DFT results

4H-silicon carbide, F_i, 4H polytype, charge +1, Cs symmetry, atom: the defect's F, with 1 C and 1 Si as neighbours; r2SCAN; valence angle ∠(C–F–Si): 150 degrees